Calculated properties

| compound | space group | system | experimental value | theory | calculated band-gap energy [eV] |
|---|---|---|---|---|---|
| α-beryllium oxide | - | under uniaxial strain of +0.8% in the [0001] direction | unstrained BeO (P63mc): band gap = 10.6 eV | HSE06@PBE | 9.46 |
| CdHgSeTe | R3m, No. 160 | - | - | DFT-r2SCAN | 0.00 |
| LaCuTi2O6 | P4/mmm, No. 123 | - | - | HSE03 | 2.71 |
| indium monoselenide (InSe) | - | isolated sheet | - | HSE06@PBE | 2.27 |